First-principles data

r²SCAN+rVV10 run on clean (110) surface of tungsten, reaction HfCpCl3 → Hf(C5H5)Cl2* + Cl* (HfCpCl3 = trichloro(cyclopentadienyl)hafnium) at a full inhibitor layer of acetic acid (bound by AcOH → C2H3O2* + ½ H2; 7.4 per nm²), in-plane cell area 1.48 nm² (remark: the inhibitors move aside, over an unknown barrier) finished: Bader charge on the reacting W atom in the transition state = 0.18 e, Bader charge on the reacting Hf atom in the transition state = 2.41 e, Bader charge on the reacting Cl atom in the transition state = -0.68 e